Calculated properties

## β-Si3N4 (P63/m), Ti on Si's site next to interstitial H, charge 0, spin 1/2, about Cs symmetry
r2SCAN on HSE06 geometries results
total spin-up minus spin-down population of the H atoms: 0.01 electrons
total spin-up minus spin-down population of the N atoms: 0.08 electrons
total spin-up minus spin-down population of the Si atoms: 0.07 electrons
total spin-up minus spin-down population of the Ti atoms: 0.83 electrons

## monoclinic HfO2 (P21/c), La on Hf's site next to interstitial H, charge -1, spin 1/2, about C1 symmetry
PBEsol on HSE06 geometries results
remark: this charge is never the stable one
total spin-up minus spin-down population of the H atoms: 0.01 electrons
total spin-up minus spin-down population of the Hf atoms: 0.62 electrons
total spin-up minus spin-down population of the La atoms: 0.01 electrons
total spin-up minus spin-down population of the O atoms: 0.36 electrons